NaCaScF6 (P3)
functional: DFT-PBEsol
K_0: 90 GPa